DFT results

optB88-vdW predicts that Sn6Ge2TeSe7 [I4/mmm] (remark: doubtful: it includes the strain energy of another functional's geometry) has a formation enthalpy of -0.40 eV atom⁻¹.
PET-OMat-S (machine-learned potential) predicts that Zr3VNi8Ga4 [Pm-3m, #221] has a formation enthalpy of -0.49 eV atom⁻¹.
Experimentally, SrSiO3 (C2/c) has a formation enthalpy of -3.3868 eV/atom (298 K). SevenNet-l3i5 (machine-learned potential) predicts that SrSiO3 [P-1] has a formation enthalpy of -3.01 eV atom⁻¹.
vdW-DF2 gives TiHfZrTaSe8 [P2/m, #10] a formation enthalpy of -1.13 eV atom⁻¹.
PET-OMAD-S+D3(BJ) (machine-learned potential) predicts that W2MoSeS3Te2 [Cm, #8] has a formation enthalpy of -0.65 eV atom⁻¹.
r2SCAN predicts that Ta4Mo3Ir [Pmmm, #47] has a formation enthalpy of -0.36 eV atom⁻¹.
SevenNet-l3i5 (machine-learned potential) predicts that HfAsP [P4/nmm, #129] has a formation enthalpy of -0.87 eV atom⁻¹.
SevenNet-0 (machine-learned potential) predicts that Ca2Pd6As3 [P-62m, #189] has a formation enthalpy of -0.70 eV atom⁻¹.